- Nb2N (space group P-31m), Be migration by the interstitial mechanism: r2SCAN Bader charge of Be (in the lowest state) 0.41 e, magnetic moment of Be (in the lowest state) 0 μB, relaxation volume (in the lowest state) 7.8 Å³, shortest Be-Nb distance (in the lowest state) 2.25 Å, shortest Be-N distance (in the lowest state) 2.58 Å
- hexagonal lanthanum(III) oxide (space group P$\bar{3}$m1), scandium at the lanthanum position, charge +1, spin 1/2, about Cs symmetry, nucleus: La with 7 O at 2.34 to 2.80 Å, 2.8 Å from the atom with the most spin, mean of 2 alike: DD-PBE0 on HSE06 geometries (remark: the isotropic part lacks core polarization) isotropic ¹³⁹La hyperfine coupling a -12.0 MHz, axial ¹³⁹La hyperfine coupling b (A∥ = a + 2b) -0.85 MHz
- CF on α-cristobalite SiO$_2$(101) with 2.4 trimethylsiloxy and 2.4 OH groups per nm², coverage 0.61 per nm², intact: r²SCAN+rVV10 (remark: not checked against measurements; distant slab atoms move, so it may depend on the cell's size; one of several forms of this termination; at best metastable, as a reacted form is lower in r2SCAN+rVV10) adsorption energy (negative if bound) -0.39 eV
- reaction 1/2 [Cu(iPr-amd)]2(g) + 1/2 Al(CH3)3(g) → Cu(s) + 1/2 Al(iPr-amd)(CH3)2(g) + 1/2 HiPr-amd(g) + 1/4 C2H4(g), HiPr-amd: N,N'-diisopropylacetamidine, iPr-amd: N,N'-diisopropylacetamidinate: r²SCAN+rVV10//rev-vdW-DF2 (remark: this method missed its lab check, putting depositions too far uphill) electronic reaction energy -1.24 eV, reaction free energy with each gas at 1 bar (200 °C) -1.43 eV, reaction free energy with each gas at 1 bar (300 °C) -1.48 eV, reaction free energy with each gas at 1 bar (400 °C) -1.52 eV
- B on Si's site with added H near the interface of pseudomorphic Si0.75Ge0.25 on Si(001), 7.6 Å into the Si0.75Ge0.25 from interface 1: TASK (remark: one site in one model; a metastable level in HSE06; the passivant doesn't stay bonded at the defect; the same calculation in HSE06 missed its lab check) transition level above valence band of Si0.75Ge0.25 (-1/-2) 0.29 eV
- bare Ta(110) surface, surface Ta atom (bonded to 10 Ta, and to F of the adsorbate; 0.1 Å above the adsorbate-free surface's top heavy atom; one of 2 alike) beside reacted HF (split into F (on Ta) and H (on Ta)), coverage 0.81 per nm²: PBEsol ΔSCF on r²SCAN+rVV10 geometries (remark: its lab check passed, but had no case like this; other products may be lower) core-level Ta 4f7/2 binding energy (from the Fermi level, calibrated to one measured line) 22.20 eV, core-level Ta 4f7/2 binding-energy shift (relative to the substrate's own line) 0.63 eV
- Si (elemental silicon), sulfur–tellurium defect pair (S$_{Si}$–Te$_{Si}$), net spin 0 μB at charge +2 and 1 μB at charge +1: r2SCAN (remark: depends on the cell's size; such barriers missed their lab check, and real ones can be far lower) Marcus capture barrier (electron capture at charge +2) 1.00 eV, classical capture barrier from the configuration-coordinate curves (hole capture at charge +1) 1.52 eV, Marcus capture barrier (hole capture at charge +1) 2.26 eV
- AlN, layered hexagonal, buckling suppressed by constraint, cation-site dopants Zn (16.7%) and Hf (16.7%), clamped to the wurtzite phase's (0001) plane at 0% biaxial strain, one quasi-random Al32Zn8Hf8N48 cell: r2SCAN (remark: not checked against measurements) lattice constant a 3.218 Å, lattice constant c 4.633 Å
- an O vacancy with added H near the interface of Al2O3 on GaN(0001), 1.1 Å into the amorphous Al2O3 from interface 2, the N face, (000-1), of GaN against Al2O3: TASK (remark: one site in one model; one charge is only metastable; the passivant doesn't stay bonded at the defect; the defect moves or rebonds away from this site; includes a wider rearrangement of the stack; its depth differs with its charge; the same calculation in HSE06 missed its lab check) transition level above valence band of GaN (+3/+2) 3.60 eV
- amorphous In-Zn oxide (In:Zn = 5:1), O atom (bonded to 3 In; to 4 In without the defect; 2.07 Å from the defect) at interstitial H (charge -1; as a hydroxyl; nearest metals In at 2.5 Å, In at 2.5 Å, In at 2.6 Å, In at 2.9 Å and In at 2.9 Å): HSE06 on r²SCAN geometries (remark: such values missed their lab check; a learned potential made the glass; the structure isn't a minimum in HSE06; it may ionize in a larger cell; metals trap two of the electrons, and in HSE06 such forms are almost never as stable as charge +1; includes a lasting rearrangement of the glass) quadrupole coupling C_Q of ¹⁷O 5.97 MHz
- MgZnO2 (space group Pmc21), Nb on Mg's site, an ordered alloy: HSE06 (remark: a less sure level) zero phonon line (hole capture at charge +2) 2.48 eV, relaxation energy (hole capture at charge +2) 1.30 eV, mean phonon energy (hole capture at charge +2) 74 meV, lower bound on the Huang Rhys factor (hole capture at charge +2) 17.7, classical barrier to nonradiative capture (hole capture at charge +2) 0.27 eV, emission peak if radiative (hole capture at charge +2) 1.18 eV
- interstitial Ir in amorphous SrTiO$_3$, charge +1, Fermi level at mid-gap, mean over cells' lowest sites: PBEsol on r²SCAN geometries (remark: not checked against measurements; a learned potential made the glass) solution energy (against bulk Ir) 2.18 eV, solution energy (against a free Ir atom) -6.19 eV